Computed values

[PBEsol] Co3AsO8 (R-3m): magnetization M = 0.17 μB/atom